Computed values

Crystal, Space group, Case, Functional, Result
TiCoPo, F-43m, -, r2SCAN, shear modulus G 39 GPa; elastic modulus 103 GPa
TcIn15Al16Sb31Te, Cm, -, r²SCAN+rVV10, volume 31.5 A^3/atom
NaLi3TiTeSe3, Pnma, (210) surface, r²SCAN+rVV10, surface formation energy 0.38 J/m^2
ordered Hf0.2Ti0.8N, C2/m, H(i) defect, r2SCAN, single-atom hydrogen binding energy in the host -2.08 eV; partial atomic volume of a single added H atom 2.6 Å^3; M_tot(host cell + one H atom) − M_tot(host cell) 0.00 μB
ErMgNi, P-62m, ISPIN = 1, r2SCAN, heat of formation -0.28 eV/atom
Fe2Co, I4/mmm, (102) surface, r2SCAN, work function 4.46 eV
Al17P18H3, R3m, -, r2SCAN, calculated density 2.26 g/cm^3; cohesion energy 4.04 eV/atom
Pd4Pt4BiS, I4/mmm, (001) surface, r2SCAN, work function 5.05 eV